First-principles data

- interstitial H near the interface of monoclinic ZrO2(001) on amorphous SiO2, 0.7 Å into the amorphous SiO2 from interface 1, bonded to 1 O at charge +1, bonded to 1 Si at charge -1: DFT-HSE06 (remark: one site in one model; a metastable level; this method missed its lab check; includes rebonding) vertical level above valence band of monoclinic ZrO2 (charge 0 to -1) 5.29 eV, relaxation energy after the vertical transition (charge 0 to -1) 3.10 eV, vertical level above valence band of monoclinic ZrO2 (charge -1 to 0) 0.27 eV, relaxation energy after the vertical transition (charge -1 to 0) 1.92 eV, mass-weighted displacement ΔQ between the charge states (0/-1) 3.9 amu^½ Å